DFT results

Compound  System  Functional  Remark  Log10 of the net rate per site in s⁻¹, ignoring competing reactions (150 °C)  Log10 of the net rate per site in s⁻¹, ignoring competing reactions (250 °C)  Log10 of the net rate per site in s⁻¹, ignoring competing reactions (350 °C)
a-HfO2 with an OH site density of 6.7 sites/nm²  reaction [C6H6N]* + Hf(MeCp)2Me2 → Me* + [C6H6N]Hf(MeCp)2Me (Hf(MeCp)2Me2 = dimethylbis(methylcyclopentadienyl)hafnium) at a full inhibitor layer of aniline (bound by aniline + OH* → C6H6N* + H2O; 4.2 per nm²), less one molecule per cell,, 1.19 nm² supercell, gas pressure 10 Pa  transition-state theory on HSE06-D3(BJ)//r2SCAN+rVV10  not checked against measurements; from a constrained structure, not a true saddle; one patch of a glass that a learned potential made; with estimated vibrations  -15.5  -13.1  -11.5